At the r2SCAN+rVV10 level, a full inhibitor layer of aniline (bound by aniline → aniline*) on Pt(111) (clean surface) (1.67 nm² cell, 1.8 molecules per nm²) shows a mean d(C-Pt) of the bonds to the surface of 2.18 Å, a mean q$_{B}$ of the largest adsorbed fragment of each molecule of 0.14 e and a Δμ per cell vs. the uninhibited surface (positive for positive end outward) of 2.00 e Å.